Simulation summary

* a free-standing (100) film of 2 cation layers cut from cubic (Fm-3m) HfO2, bare, held to its symmetry: r2SCAN on r2SCAN+rVV10 geometries (remark: not checked against measurements) energy of the parent bulk crystal relative to the bulk monoclinic (P21/c) phase 233.2 meV per cation
* slab model of the orthorhombic Pca21 ZrO2 (101) surface (free-standing, 8 cation layers), polar axis along c, 1 × (O → 2 F) per face per 37 Å² cell, face polarity as cut: PBEsol on r2SCAN+rVV10 geometries (remark: not checked against measurements) energy of the parent bulk crystal relative to the bulk monoclinic (P21/c) phase 52.3 meV per cation
* slab model of the orthorhombic Pca21 Hf0.5Zr0.5O2 (011) surface (free-standing, 8 cation layers), polar axis c, Hf and Zr in alternate planes, with 1 × (3 O replaced by 2 N) on each face per 37 Å² cell: HSE06 on r2SCAN+rVV10 geometries (remark: not checked against measurements) energy of the parent bulk crystal relative to the bulk monoclinic (P21/c) phase 66.5 meV per cation, vacuum level step across the film (positive-polarization side minus negative-polarization side) -0.64 eV